vacancy-ordered double perovskite Cl<sub>6</sub>Rb<sub>2</sub>Sn in Fm-3m, neutral Cl antisite on the Sn site, 36-atom cell | GGA-PBEsol | mean outward displacement of first-shell atoms from the defect site -0.002 Å | largest displacement of a host atom 0.318 Å
HfZr4C2N3 in Cm, neutral N vacancy (site 3 of 3), 30-atom cell | GGA-PBE | mean outward displacement of first-shell atoms from the defect site 0.070 Å | largest displacement of a host atom 0.081 Å
IrO<sub>5</sub>W in Amm2, neutral O vacancy defect (next to 2 W), 28-atom cell | r²SCAN | mean outward displacement of first-shell atoms from the defect site 0.145 Å | largest displacement of a host atom 0.452 Å
CNbTa in P2/m, neutral C vacancy defect (next to 4 Nb and 2 Ta), 24-atom cell | DFT-LDA | mean outward displacement of first-shell atoms from the defect site 0.040 Å | largest displacement of a host atom 0.079 Å